Calculated properties

* wurtzite GaN in P63mc, B on Ga's site next to Fe on Ga's site, charge -1, spin 2, about C1 symmetry, nucleus: Ga with 4 N at 1.91 to 1.97 Å, 3.19 Å from the atom with the most spin: r²SCAN on HSE06 geometries C_Q(⁶⁹Ga) -11.4 MHz, local spin population from Voronoi analysis 0.008 electrons